First-principles data

crystal, system, theory, remark, d_min(Ir–Ir) [Å], longest Ir–Ir bond length [Å], bond length between surface Ir and adsorbate W [Å]
clean (111) surface of iridium, "surface Ir atom (bonded to 9 Ir, and to W of the adsorbate; 0.3 Å above the adsorbate-free surface's top heavy atom) beside the adsorbed product of the step WF5* → WF4* + F* (earlier: WF6 dissociates at its bond to F), coverage 0.98 per nm²", r2SCAN+rVV10, the product may have lower forms, 2.72, 2.90, 2.32